Computed values

[r2SCAN+rVV10 with HSE06 band edges] zirconium molybdate (ZrMo2O8) in C2/m, chlorine substitutional on oxygen, lattice site 4i, frac. coords [0.39, 0, 0.63]: emission width at 300 K (hole capture at charge 0) = 0.70 eV
[r2SCAN with HSE06 band edges] skutterudite cobalt triphosphide, cobalt-site vacancy (remark: further charges may be stable): transition level above valence band (0/-1) = 0.01 eV, transition level below conduction band (0/-1) = 0.18 eV, transition level above valence band (-1/-2) = 0.03 eV, transition level below conduction band (-1/-2) = 0.16 eV, transition level above valence band (-2/-3) = 0.07 eV, transition level below conduction band (-2/-3) = 0.12 eV
[DFT-HSE06] barium hydrogen sulfide (Ba(SH)2) in P-3m1: calculated layer band gap = 4.88 eV
[DFT-r2SCAN] copper zinc silicon selenide (Cu2ZnSiSe4) in Pmn2_1, neutral copper-site vacancy, μ_Cu at the Cu-rich limit: formation energy = 0.04 eV